Calculated properties

* amorphous InGaZnO4 of low density (5.24 g/cm³), O atom (bonded to 1 Ga and 2 Zn; 3.41 Å from the defect) at an O vacancy holding one H (charge -1; as H on metal; the missing O was bonded to 2 Ga and 1 Zn; nearest metals Ga at 1.8 Å, Ga at 1.9 Å, Zn at 2.4 Å, Zn at 3.1 Å and Zn at 3.3 Å): r2SCAN meta-GGA (remark: not checked against measurements; a learned potential made the glass; metals trap two of the electrons, and in HSE06 such forms are almost never as stable as charge +1; without the cell's charged background, about 0.2 eV higher per unit of positive charge; with the core hole its sign may differ) initial-state O 1s binding-energy shift (relative to its element's mean in the defect-free film) -0.31 eV, initial-state O 1s binding-energy shift (relative to the same atom without the defect) 0.24 eV